First-principles data

| formula | symmetry | case | method | remark | d(Nb–Nb) (most elongated Nb–Nb bond, shear strain γ = 22.8%) [angstrom] | d(Nb–Nb) (most elongated Nb–Nb bond, shear strain γ = 24.5%) [angstrom] |
|---|---|---|---|---|---|---|
| Nb | Im-3m, no. 229 | pure shear stress on the (110) plane in the [1-10] direction | r2SCAN meta-GGA | past the first instability in r2SCAN | 3.697 | 3.731 |